Computed values

Task: estimate the harmonic transition-state theory on RPBE//rev-vdW-DF2 result for the splitting of surface-bound OH into adsorbed hydrogen and oxygen atoms on Al/Ni-terminated NiAl(110).
Answer: log10 of the forward rate constant in s⁻¹ (200 °C) 4.2, log10 of the forward rate constant in s⁻¹ (300 °C) 5.6, log10 of the forward rate constant in s⁻¹ (400 °C) 6.7 and log10 of the backward rate constant in s⁻¹ (300 °C, per site at unit coverages) 3.1

Q: What does harmonic transition-state theory on RPBE//rev-vdW-DF2 give for the surface reaction AlH(CH3)2I(ads) + TiI3(ads) → Al(CH3)2I(ads) + TiHI3(ads) on Al-terminated Al3Ti(110) (remark: a bond is so stretched that an adsorbate may be little more than its pieces; the saddle is only one stage's, and another may be higher; the barrier may be far too high, as the path may not begin at the reactant's lowest pose; DFT didn't follow the whole path)?
A: The log10 of the forward rate constant in s⁻¹ (200 °C, per site at unit coverages) is 7.4, the log10 of the forward rate constant in s⁻¹ (300 °C, per site at unit coverages) is 8.3 and the log10 of the forward rate constant in s⁻¹ (400 °C, per site at unit coverages) is 8.9.

Q: What does harmonic transition-state theory on rev-vdW-DF2 give for the surface reaction SiI2(CH3)2_ads → SiI2CH3_ads + CH3_ads over Mo(110) (remark: this method missed its lab check on barriers; the path may rise further; it probably has a faster way to split; only an estimate, as no saddle converged; further bonds break past the saddle)?
A: The log10 of the forward rate constant in s⁻¹ (200 °C) is 8.2, the log10 of the forward rate constant in s⁻¹ (300 °C) is 8.9, the log10 of the forward rate constant in s⁻¹ (400 °C) is 9.4, the log10 of the backward rate constant in s⁻¹ (300 °C, per site at unit coverages) is 4.9 and the log10 of the reaction probability per collision from the gas (300 °C) is 0.0.

Q: What does harmonic transition-state theory on RPBE//rev-vdW-DF2 give for the dissociation of adsorbed CH3CHCH2 into adsorbed CH3CHCH and H on Rh(211)?
A: The log10 of the forward rate constant in s⁻¹ (200 °C) is 9.8, the log10 of the forward rate constant in s⁻¹ (300 °C) is 10.4, the log10 of the forward rate constant in s⁻¹ (400 °C) is 10.8, the log10 of the backward rate constant in s⁻¹ (300 °C, per site at unit coverages) is 8.7 and the log10 of the reaction probability per collision from the gas (300 °C) is -0.5.

Task: estimate the harmonic transition-state theory on RPBE//rev-vdW-DF2 result for the reaction Ru(EtCp)2* → Ru(cyclo[C(CHCH3)CHCHCHCH])(EtCp)* + H* on Ru(0001) precovered with 3.8 NH per nm² (slab area 1.59 × 10⁻¹⁴ cm² per cell) (remark: may be too fast, as any rise to the separated fragments isn't counted; the reactant is unbound in this method, so this means little).
Answer: log10 of the forward rate constant in s⁻¹ (200 °C) 5.3, log10 of the forward rate constant in s⁻¹ (300 °C) 6.6 and log10 of the forward rate constant in s⁻¹ (400 °C) 7.5

Task: estimate the harmonic transition-state theory on RPBE//rev-vdW-DF2 result for the dissociation of adsorbed CHCHCCHO into adsorbed CHCHCCO and H on Cu(111).
Answer: log10 of the forward rate constant in s⁻¹ (200 °C) 5.9, log10 of the forward rate constant in s⁻¹ (300 °C) 7.3, log10 of the forward rate constant in s⁻¹ (400 °C) 8.3 and log10 of the backward rate constant in s⁻¹ (300 °C, per site at unit coverages) 7.4

Task: estimate the harmonic transition-state theory on optB88-vdW//rev-vdW-DF2 result for the reaction CCCC* → 2 C2* on Al-terminated θ-CuAl2(001) (remark: the same calculation in rev-vdW-DF2 missed its lab check on barriers; the surface itself rearranges).
Answer: log10 of the forward rate constant in s⁻¹ (200 °C) 2.2, log10 of the forward rate constant in s⁻¹ (300 °C) 4.1, log10 of the forward rate constant in s⁻¹ (400 °C) 5.5 and log10 of the backward rate constant in s⁻¹ (300 °C, per site at unit coverages) 3.6

Q: What does harmonic transition-state theory on r2SCAN+rVV10//rev-vdW-DF2 give for the reaction Ti(CH3CH(CH3)O)4(NH2)* → Ti(CH3CH(CH3)OH)(CH3CH(CH3)O)3(NH)* on N/Ti-terminated TiN(100) (remark: the same calculation in rev-vdW-DF2 missed its lab check on barriers)?
A: The log10 of the forward rate constant in s⁻¹ (200 °C) is -3.2, the log10 of the forward rate constant in s⁻¹ (300 °C) is -0.3, the log10 of the forward rate constant in s⁻¹ (400 °C) is 1.7 and the log10 of the backward rate constant in s⁻¹ (300 °C) is 11.5.

Task: estimate the harmonic transition-state theory on rev-vdW-DF2 result for the reaction SiClF* → SiCl* + F* on Si-terminated IrSi(011) (axes b < a < c) (remark: this method missed its lab check on barriers).
Answer: log10 of the forward rate constant in s⁻¹ (200 °C) 8.4, log10 of the forward rate constant in s⁻¹ (300 °C) 9.1, log10 of the forward rate constant in s⁻¹ (400 °C) 9.6 and log10 of the backward rate constant in s⁻¹ (300 °C, per site at unit coverages) 9.3

Q: What does harmonic transition-state theory on RPBE//rev-vdW-DF2 give for *Ir(CO)3 + *AlH3Cl → *IrH(CO)3 + *AlH2Cl on the mixed Al/Ir-terminated IrAl(110) surface (remark: a bond is so stretched that an adsorbate may be little more than its pieces)?
A: The log10 of the forward rate constant in s⁻¹ (200 °C, per site at unit coverages) is 5.0, the log10 of the forward rate constant in s⁻¹ (300 °C, per site at unit coverages) is 6.4, the log10 of the forward rate constant in s⁻¹ (400 °C, per site at unit coverages) is 7.4 and the log10 of the backward rate constant in s⁻¹ (300 °C, per site at unit coverages) is 3.5.

Q: What does harmonic transition-state theory on rev-vdW-DF2 give for surface decomposition of CH3CH2CH2* to CH3CHCH2* + H* on the Si termination of CoSi2(111) (remark: this method missed its lab check on barriers)?
A: The log10 of the forward rate constant in s⁻¹ (200 °C) is 2.2, the log10 of the forward rate constant in s⁻¹ (300 °C) is 4.0, the log10 of the forward rate constant in s⁻¹ (400 °C) is 5.3 and the log10 of the backward rate constant in s⁻¹ (300 °C, per site at unit coverages) is 8.3.

Q: What does harmonic transition-state theory on rev-vdW-DF2 give for the dissociation of adsorbed MoO(OH)Br2 into adsorbed MoOBr2 and OH on Si-terminated hexagonal MoSi2(10-11) (remark: this method missed its lab check on barriers)?
A: The log10 of the forward rate constant in s⁻¹ (200 °C) is 9.5, the log10 of the forward rate constant in s⁻¹ (300 °C) is 10.1, the log10 of the forward rate constant in s⁻¹ (400 °C) is 10.5 and the log10 of the backward rate constant in s⁻¹ (300 °C, per site at unit coverages) is 2.3.

Task: estimate the harmonic transition-state theory on optB88-vdW//rev-vdW-DF2 result for the reaction COOH* → CO2* + H* on Sc/Si-terminated ScSi(010) (axes c < a < b) (remark: the same calculation in rev-vdW-DF2 missed its lab check on barriers; the program warned about an electronic state).
Answer: log10 of the forward rate constant in s⁻¹ (200 °C) 4.5, log10 of the forward rate constant in s⁻¹ (300 °C) 5.9, log10 of the forward rate constant in s⁻¹ (400 °C) 6.9 and log10 of the backward rate constant in s⁻¹ (300 °C, per site at unit coverages) -6.4

Q: What does harmonic transition-state theory on optB88-vdW//rev-vdW-DF2 give for the dissociation of adsorbed CH2CH2OH into adsorbed CH2CHOH and H on Ni(111) (remark: the same calculation in rev-vdW-DF2 missed its lab check on barriers)?
A: The log10 of the forward rate constant in s⁻¹ (200 °C) is 8.4, the log10 of the forward rate constant in s⁻¹ (300 °C) is 9.2, the log10 of the forward rate constant in s⁻¹ (400 °C) is 9.8 and the log10 of the backward rate constant in s⁻¹ (300 °C, per site at unit coverages) is 6.1.

Q: What does harmonic transition-state theory on rev-vdW-DF2 give for the reaction TiI4* + SiCl3* → TiI3* + SiCl3I* on Si-terminated C54-TiSi2(111) (remark: this method missed its lab check on barriers; close to its periodic image, so may depend on the cell's size; only an estimate, as no saddle converged; further bonds break past the saddle)?
A: The log10 of the forward rate constant in s⁻¹ (200 °C, per site at unit coverages) is 6.0, the log10 of the forward rate constant in s⁻¹ (300 °C, per site at unit coverages) is 7.1, the log10 of the forward rate constant in s⁻¹ (400 °C, per site at unit coverages) is 7.8 and the log10 of the backward rate constant in s⁻¹ (300 °C, per site at unit coverages) is 10.8.

Q: What does harmonic transition-state theory on optB88-vdW//rev-vdW-DF2 give for the reaction Mo(N(CH3)2)2(NH2)* → Mo(N(CH3)2)2* + NH2* on Mo/N-terminated β-Mo2N(001) (remark: the same calculation in rev-vdW-DF2 missed its lab check on barriers)?
A: The log10 of the forward rate constant in s⁻¹ (200 °C) is 4.5, the log10 of the forward rate constant in s⁻¹ (300 °C) is 5.8, the log10 of the forward rate constant in s⁻¹ (400 °C) is 6.7 and the log10 of the backward rate constant in s⁻¹ (300 °C, per site at unit coverages) is 5.6.

Q: What does harmonic transition-state theory on RPBE//rev-vdW-DF2 give for the dissociation of adsorbed SiCl2I2 into adsorbed SiCl2I and adsorbed I on the Ru/Si-terminated (110) surface of CsCl-type RuSi (remark: it probably has a faster way to split; the reactant is unbound in this method, so this means little)?
A: The log10 of the forward rate constant in s⁻¹ (200 °C) is 11.3, the log10 of the forward rate constant in s⁻¹ (300 °C) is 11.7 and the log10 of the forward rate constant in s⁻¹ (400 °C) is 11.9.

Q: What does harmonic transition-state theory on RPBE//rev-vdW-DF2 give for the reaction CH3CH2CHC* → CH2CH2CHC* + H* on Ir(211)?
A: The log10 of the forward rate constant in s⁻¹ (200 °C) is 7.5, the log10 of the forward rate constant in s⁻¹ (300 °C) is 8.3, the log10 of the forward rate constant in s⁻¹ (400 °C) is 8.9 and the log10 of the backward rate constant in s⁻¹ (300 °C, per site at unit coverages) is 8.1.

Q: What does harmonic transition-state theory on optB88-vdW//rev-vdW-DF2 give for the fragmentation of the cyclic adsorbate C(CH3)(SiI)CHCHCHCH into methyl-Cp and SiI adspecies on the silicon-terminated (011) facet of PtSi in the b < a < c setting (remark: the same calculation in rev-vdW-DF2 missed its lab check on barriers; the saddle is mainly another motion than the bond's breaking; further bonds break past the saddle)?
A: The log10 of the forward rate constant in s⁻¹ (200 °C) is 4.4, the log10 of the forward rate constant in s⁻¹ (300 °C) is 6.0, the log10 of the forward rate constant in s⁻¹ (400 °C) is 7.1 and the log10 of the backward rate constant in s⁻¹ (300 °C, per site at unit coverages) is 4.8.

Q: What does harmonic transition-state theory on RPBE//rev-vdW-DF2 give for the reaction CH3OH* → CH2OH* + H* on Al/Rh-terminated RhAl(110)?
A: The log10 of the forward rate constant in s⁻¹ (200 °C) is 1.6, the log10 of the forward rate constant in s⁻¹ (300 °C) is 3.4, the log10 of the forward rate constant in s⁻¹ (400 °C) is 4.7, the log10 of the backward rate constant in s⁻¹ (300 °C, per site at unit coverages) is 5.5 and the log10 of the reaction probability per collision from the gas (300 °C) is -11.5.

Task: estimate the harmonic transition-state theory on RPBE//rev-vdW-DF2 result for scission of Si3H8* into SiH3SiH2SiH2* and H* on the (100) face of the δ phase of Ni2Si terminated by Ni (axes b < a < c) (remark: an adsorbate has partly split; the barrier may be too low, as DFT didn't follow the whole path; it probably has a faster way to split).
Answer: log10 of the forward rate constant in s⁻¹ (200 °C) 13.0, log10 of the forward rate constant in s⁻¹ (300 °C) 13.0, log10 of the forward rate constant in s⁻¹ (400 °C) 13.0 and log10 of the backward rate constant in s⁻¹ (300 °C, per site at unit coverages) 7.5

Task: estimate the harmonic transition-state theory on optB88-vdW//rev-vdW-DF2 result for SiFN(CH3)2* → SiN(CH3)2* + F* on Ni/Si-terminated NiSi(111) (remark: the same calculation in rev-vdW-DF2 missed its lab check on barriers; the surface itself rearranges).
Answer: log10 of the forward rate constant in s⁻¹ (200 °C) 4.2, log10 of the forward rate constant in s⁻¹ (300 °C) 5.9 and log10 of the forward rate constant in s⁻¹ (400 °C) 7.0

Q: What does harmonic transition-state theory on RPBE//rev-vdW-DF2 give for H2* -> 2 H* on Si-terminated TaSi2(10-12) (remark: DFT didn't follow the whole path)?
A: The log10 of the forward rate constant in s⁻¹ (200 °C) is 2.4, the log10 of the forward rate constant in s⁻¹ (300 °C) is 3.7, the log10 of the forward rate constant in s⁻¹ (400 °C) is 4.6, the log10 of the backward rate constant in s⁻¹ (300 °C, per site at unit coverages) is 3.6 and the log10 of the reaction probability per collision from the gas (300 °C) is -8.1.

Task: estimate the harmonic transition-state theory on RPBE//rev-vdW-DF2 result for the reaction WO2I* → WO2* + I* on Si-terminated tetragonal WSi2(112).
Answer: log10 of the forward rate constant in s⁻¹ (200 °C) 10.8, log10 of the forward rate constant in s⁻¹ (300 °C) 11.0 and log10 of the forward rate constant in s⁻¹ (400 °C) 11.2